Calculated properties

Formula; Symmetry; Method; Separation of the two highest valence bands in the VBM spin channel [eV]
CsCo2PaO6; Cmcm; r2SCAN+U; 0.01
Ti₈BaO₁₆; P1̄; r2SCAN+U; 0.04
Mg6CoO8; Fm-3m; r2SCAN+U; 0.00
MnRb₂HCl₆; I4/mmm; r2SCAN+U+rVV10; 0.26